[HSE06-D3(BJ)//r2SCAN+rVV10 with a ωB97M-V cluster correction] OH-terminated SiO2(101) (α-cristobalite, single silanols, 4.9 OH nm⁻²), etch step (*CH2)SiF2(CH3) + HF(g) + NH3(g) → *CH3 + NH3(g) + SiF3(CH3)(g) (HF breaking the last Si-C back bond, with NH3 as the proton's relay), cell area 1.63 nm² (remark: r2SCAN+rVV10 missed its lab check on barriers; a higher saddle may lie on the way; the saddle covers only a later part of the step; the saddle covers only part of the step): reverse barrier from the adsorbed products = 2.28 eV
[HISS] an O vacancy near the interface of amorphous SiO2 on amorphous InGaZnO4, 0.1 Å into the amorphous SiO2 from interface 2, total charge +2, reaction: H in the O vacancy + H on a nearby anion → the vacancy + H2 (remark: one path at one site in one model; the end was held apart, and is no minimum; a doubtful saddle; no saddle lies above both ends; not checked against measurements): back-reaction barrier, Eb,rev = 0.00 eV
[r2SCAN meta-GGA] silicon dangling bond back-bonded to three silicon atoms near the interface of Si2N2O with Si(001), 1.0 Å into the Si from interface 2, total charge -1, reaction: Si-H + H in a bond of the channel → bare Si + H2 (remark: one path at one site in one model; the bonds that change differ from those named; the products have a lower arrangement; the same calculation in HSE06 missed its lab check): back-reaction barrier, Eb,rev = 0.74 eV, EFS − EIS = 1.21 eV
[r2SCAN+rVV10] Ga dangling bond (two As and one O neighbours) near the interface of Al2O3 on Ga-terminated GaAs(001), 0.8 Å into the GaAs from interface 1, the upper cation-terminated (001) face of GaAs against Al2O3, total charge 0, reaction: Ga-H + HF → Ga-F + H2 (remark: one path at one site in one model; the products have a lower arrangement; not checked against measurements): back-reaction barrier, Eb,rev = 1.39 eV
[rev-vdW-DF2//r2SCAN+rVV10] (0001) surface of ruthenium carrying 1.0 Cl per nm² on the terrace, etch step *RuO3 + *Cl → RuO3Cl(g) (the Ru is an adatom, and takes Cl from the terrace), 1.01 nm² supercell (remark: not checked against measurements; a higher saddle may lie on the way; a lower path may exist; a structure isn't fully relaxed; its electronic state is in doubt): reverse barrier from the adsorbed products = 0.44 eV
[HISS] Si DB with Si_2O backbonding near the SiO2/Si(001) interface, 1.2 Å into the Si from interface 1, total charge +1, reaction: Si-H → bare Si + H in a nearby bond (remark: one path at one site in one model; the same calculation in HSE06 missed its lab check): back-reaction barrier, Eb,rev = 0.59 eV
[RPBE] germanium dangling bond back-bonded to three germanium atoms near the interface of GeO2 with Ge(001), 0.9 Å into the Ge from interface 1, total charge 0, reaction: Ge• + HF → Ge-F + H (remark: one path at one site in one model; a route with other bond changes is lower; may include a change elsewhere in the stack; the end is hardly a minimum; not checked against measurements): back-reaction barrier, Eb,rev = 0.01 eV
[HISS] silicon dangling bond back-bonded to three silicon atoms near the interface of Al2O3 with Si(001), 0.9 Å into the Si from interface 1, the upper (001) face of Si against Al2O3, total charge 0, reaction: Si-H + H2O → Si-OH + H2 (remark: one path at one site in one model; a route with other bond changes is lower; an end point may not be fully relaxed; more than one step, with one saddle converged; the path dips below its end; not checked against measurements): back-reaction barrier, Eb,rev = 1.08 eV
[HSE06 hybrid DFT] a Si dangling bond (backed by two N and one O) near the interface of Si4O5N2 on Si(001), 4.1 Å into the amorphous Si4O5N2 from interface 1, total charge 0, reaction: Si-H → bare Si + H on a nearby anion (remark: one path at one site in one model; an end point may not be fully relaxed; more than one step, with one saddle converged; not checked against measurements): back-reaction barrier, Eb,rev = 1.43 eV
[r2SCAN+rVV10] a regular Al-O bond near the interface of amorphous Al2O3 on amorphous InGaZn4O7, 0.9 Å into the amorphous Al2O3 from interface 1, total charge 0, reaction: Al-O + H2 → Al-H + H-O (remark: one path at one site in one model; not checked against measurements): back-reaction barrier, Eb,rev = 0.39 eV
[RPBE//r2SCAN+rVV10] 4H-SiC(0001), with one OH on each top Si atom, reaction O-H* + Hf(NMe2)4 → O-Hf(NMe2)3* + HNMe2 (first ligand exchange), 0.98 nm² supercell (remark: r2SCAN+rVV10 missed its lab check on barriers; a barrierless path may exist; a lower path may exist; on the hexagonally stacked one of this polytype's two terraces; other bonds change too): reverse barrier from the adsorbed products = 0.52 eV
[r2SCAN+rVV10] dangling bond on an In atom bonded to two As and one O, close to the interface of In-terminated InAs(001) with HfO2, 0.3 Å into the InAs from interface 1, the upper cation-terminated (001) face of InAs against HfO2, total charge 0, reaction: In• + H2 → In-H + H (remark: one path at one site in one model; the released atom ends up bonded, not free; an end point may not be fully relaxed; the path dips below its end; not checked against measurements): back-reaction barrier, Eb,rev = 0.15 eV, EFS − EIS = 1.13 eV
[HSE06-D3(BJ)//r2SCAN+rVV10] beta-Si3N4 (0001) surface bearing 6.0 NH2 and 6.0 NH per nm², etch step (*N)2SiF2 + H(g) → (*N)SiF2• + *NH (H• breaking the Si-N back bond, from the N side; once the site has reacted with 1 HF; the site also has a dative bond to *NH2), 1.50 nm² supercell (remark: this method missed its lab check on barriers; its electronic state is in doubt; semilocal DFT tends to lower or remove radicals' barriers): transition-state energy relative to the final state, ETS − EFS = 0.51 eV
[rev-vdW-DF2//r2SCAN+rVV10] dimer-reconstructed Si(100)-(2×1) surface with each dimer atom capped by one Cl, etch step (*Si)SiCl3 + HCl(g) → *SiH + SiCl4(g) (HCl breaking the last Si-Si back bond; once the site has reacted with 2 Cl2; Ge in place of one of the site's Si neighbours), 1.18 nm² supercell (remark: r2SCAN+rVV10 missed its lab check on barriers; a barrierless path may exist; a higher saddle may lie on the way; a lower path may exist; includes the strain of a crowded layer; other bonds change too; the saddle covers only a later part of the step; the saddle covers only part of the step): reverse barrier from the adsorbed products = 2.98 eV
[HSE06 hybrid DFT] dangling bond on an In atom bonded to two P and one O, close to the interface of In-terminated InP(001) with Al2O3, 0.4 Å into the InP from interface 2, the lower cation-terminated (001) face of InP against Al2O3, total charge 0, reaction: In-H → bare In + H in a nearby bond (remark: one path at one site in one model; the bonds that change differ from those named; the products have a lower arrangement; not checked against measurements): back-reaction barrier, Eb,rev = 0.88 eV, EFS − EIS = 0.33 eV
[HISS] regular near-interface Si–Si bond in SiO2/Si0.5Ge0.5(001) (Si0.5Ge0.5 pseudomorphic to Si), 1.6 Å into the Si0.5Ge0.5 from interface 1, total charge 0, reaction: Si-Si + HF → Si-F + H-Si (remark: one path at one site in one model; the products have a lower arrangement; not checked against measurements): back-reaction barrier, Eb,rev = 1.88 eV, EFS − EIS = 0.32 eV